Computed values

compound  space group  case  measured  theory  result
monoclinic S1 Se3 Ta1 W1  Pm  +1.5% strain applied along the [100] axis  -  r2SCAN+D3(BJ)  longest W bond length in the first coordination shell 2.570 Å; average transverse strain -0.270 %
tetragonal Cu1 S2 Zn1  P-4m2  -1% isotropic strain within the (110) plane  -  PBE  out-of-plane strain normal to (110) 1.491 %
rhombohedral BaTiO3  R3m  uniaxial strain ∥ [0001]: +3%, transverse dimensions constant  unstrained BaTiO3 (tetragonal, P4mm): smallest direct gap 3.05 eV (single crystal, 298 K, from k^2 extrapolation, optical absorption edge)  GW (G₀W₀@PBE)  calculated minimum direct energy gap 4.500 eV
rhombohedral ordered InTe0.5Se0.5  R3m  -  -  PET-OMAD-S+D3(BJ) (machine-learned potential)  min. optical phonon freq. at Γ (imag. as negative) 29.02 cm⁻¹